Simulation summary

Crystal  Space group  Functional  Result
RbVO5P  P212121, orthorhombic  r2SCAN+U shifted to the HSE06 gap  refractive index at 589 nm (along a) 1.60; refractive index at 589 nm (along b) 1.68; refractive index at 589 nm (along c) 1.73
chalcopyrite FeCuS2  -  r2SCAN shifted to the HSE06 gap  refractive index at 589 nm (across c) 5.00; refractive index at 589 nm (along c) 5.10